First-principles data

compound; case; method; remark; segregation energy from a substitutional site in bulk Mo (negative if bound) (most stable site) [eV]
tantalum at the sigma-3 (110) CSL twist boundary of body-centred cubic Mo; one solute atom per 0.84 nm²; r2SCAN; this method missed its lab check; 0.06